First-principles data

1. cluster of 4 rhodium atoms on the (101) face of α-cristobalite SiO$_{2}$ bearing 4.9 silicon-bound CH$_{3}$ groups per square nanometer, lowest form found, unreacted with the surface: rev-vdW-DF2 (remark: the same calculation in r2SCAN+rVV10 missed its lab check; rests on an intact structure that is metastable against reacting with the surface) per-atom energy with the bulk metal as zero 2.93 eV, per-atom atomisation energy of the adsorbed cluster into gas-phase atoms, leaving the clean slab 3.18 eV, energy to split into supported clusters of 2 and 2 atoms 4.12 eV
2. 4-atom Ru cluster on β-Si$_{3}$N$_{4}$(10$\bar{1}$0) with 4.5 NH$_{2}$ and 4.5 NH per nm², lowest form found, unreacted with the surface: PBEsol (remark: the same calculation in r2SCAN+rVV10 missed its lab check; may include a change of the surface itself) per-atom energy with the bulk metal as zero 3.22 eV, per-atom atomisation energy of the adsorbed cluster into gas-phase atoms, leaving the clean slab 4.54 eV, energy to split into supported clusters of 2 and 2 atoms 4.94 eV
3. Ta6 on S-deficient monolayer MoS$_{2}$ (freestanding, one S vacancy per 16 top S sites), lowest form found, unreacted with the surface: rev-vdW-DF2 (remark: the same calculation in r2SCAN+rVV10 missed its lab check; rests on an intact structure that is metastable against reacting with the surface) per-atom energy with the bulk metal as zero 2.02 eV, per-atom atomisation energy of the adsorbed cluster into gas-phase atoms, leaving the clean slab 6.23 eV
4. cluster of 4 Pd atoms on the bare TiN(100) surface, lowest form found, unreacted with the surface: r²SCAN+rVV10 (remark: this method missed its lab check; this method wrongly makes the bulk metal magnetic) per-atom energy with the bulk metal as zero 0.96 eV
5. Ni_2/CH$_{3}$–Si(111) (one CH$_{3}$ on each top-layer Si atom), lowest form found, unreacted with the surface: r²SCAN+rVV10 (remark: this method missed its lab check; may include a change of the surface itself; an atom lies within the surface) per-atom energy with the bulk metal as zero 1.55 eV, per-atom atomisation energy of the adsorbed cluster into gas-phase atoms, leaving the clean slab 3.30 eV
6. a 5-atom W cluster on monolayer WSe2, lowest form found, unreacted with the surface: rev-vdW-DF2 (remark: the same calculation in r2SCAN+rVV10 missed its lab check) per-atom energy with the bulk metal as zero 3.55 eV, per-atom atomisation energy of the adsorbed cluster into gas-phase atoms, leaving the clean slab 5.18 eV